Calculated properties

α-PbO2-type magnesium hydride, substitutional scandium on the magnesium site (Sc<sub>Mg</sub>)
functional: the study of a defect in HSE06 (on r2SCAN's structures)
defect's acceptor level by HSE06, above the valence-band top: 4.62 eV
defect's deepest level by HSE06, from the nearer band edge: 1.40 eV
donor level below the conduction-band bottom, by HSE06: 1.40 eV

LiMgH3 in R3c, Ca on Li's site
functional: DFT-HSE06
defect's acceptor level by HSE06, above the valence-band top: 5.14 eV

Cs2IBr in Fm-3m, Ba on Cs's site
functional: DFT-HSE06
defect's acceptor level by HSE06, above the valence-band top: 5.34 eV